Calculated properties

## InGaZnO4 in the amorphous phase, O atom (neighbours Zn at 1.88 Å (which has 4 O), Zn at 1.89 Å (3 O), In at 2.18 Å (6 O); 2.64 Å from the defect) at interstitial H (charge -1; as H on metal; nearest metals Ga at 1.6 Å, Zn at 1.8 Å, Zn at 2.9 Å, Zn at 3.2 Å and Zn at 3.3 Å)
r2SCAN meta-GGA results
remark: not checked against measurements; a learned potential made the glass; the structure isn't a minimum in HSE06; usually not the lowest form at this charge; without the cell's charged background, about 0.2 eV higher per unit of positive charge; with the core hole its sign may differ
initial-state O 1s binding-energy shift (relative to its element's mean in the defect-free film): -0.66 eV
initial-state O 1s binding-energy shift (relative to the same atom without the defect): -1.03 eV